When FeAgO4 (space group I-4) is calculated with HSE06 hybrid DFT, the largest spin moment on one atom is 1.454 μB. We ran PBEsol+SOC on Cs2MnFeC6N6 (space group Fm-3m) and found that its largest spin moment on one atom is 4.411 μB and its largest orbital moment on one atom, in size is 0.002 μB. When NaHgBr3 (space group Pm-3m) is calculated with r2SCAN meta-GGA, the volume is 34 Å³/atom. We ran r2SCAN meta-GGA on Hf2GaC (space group R3m) (under 2 GPa pressure) (remark: doubtful: the average over energy may be far from the value at the Fermi level itself, and can even change the other way) and found that its density of states within about 0.2 eV of the Fermi level is 0.242 states/eV per atom. We ran PBEsol+DMFT on Ni3GeSe2 (space group P63/mmc) and found that its largest lasting moment of a d shell in the paramagnet is 0.148 μB, its largest instantaneous moment of a d shell is 1.027 μB and its mass enhancement of the quasiparticles is 1.406. When HfTi3MoS10 (space group P3m1) is calculated with rev-vdW-DF2, the density of states within about 0.4 eV of the Fermi level is 0.310 states/eV per atom. We ran DFT-LDA on TiMoPd4 (space group C2/m) and found that its density of states within about 0.2 eV of the Fermi level is 0.689 states/eV per atom. We ran DFT-LDA on Ca3Mg3In2Ga (space group P-62m) and found that its volume is 25 Å³/atom. When CsSrBi (space group P4/nmm) is calculated with PET-OMat-S (machine-learned potential) (remark: without LO-TO splitting), the highest zone-center phonon is 118 cm-1. When La3BiSe2 (space group P-3m1) (under 1 GPa pressure) is calculated with r2SCAN meta-GGA, the lattice constant a is 4.435 Å, the lattice constant c is 10.78 Å, the density is 7.084 g/cm³, the mean distance to the nearest neighbour is 3.102 Å, the shortest distance from Bi to its first shell of neighbours is 3.240 Å and the longest distance from Bi to its first shell of neighbours is 3.240 Å. We ran EAM (force field) on Cu4Al (space group P213) ((001)-plane biaxial strain: +2%) and found that its volume is 13 Å³/atom. When NbCu2 (space group Fd-3m) is calculated with DFT-LDA, the magnetic moment is 0.0 μB/atom.